According to r²SCAN molecular dynamics, the recoil ejection of N from the surface of monolayer hexagonal BN (h-BN), freestanding (one run with a 20.71 eV kick on the outermost N, 3-fold N-B bonded to the surface, 25° from the outward normal at a random open azimuth, 4.06 nm² surface cell at 0 K) has a force on N at 39.62 fs (positive back toward the surface) of 0.97 eV/Å and a force on N at 49.08 fs (positive back toward the surface) of 0.32 eV/Å.

At the r²SCAN molecular dynamics level, the recoil ejection of N from the surface of initially clean Cu(111) with 6.1 N atoms added per nm² (N atom 0.16 Å below the topmost atom, with 4 N-Cu bonds to the surface, 6.124 eV recoil along the outward surface normal, 0.66 nm² cell, 0 K, single trajectory) shows a force on N at 86.74 fs (positive back toward the surface) of 0.16 eV/Å and a force on N at 109.2 fs (positive back toward the surface) of 0.05 eV/Å.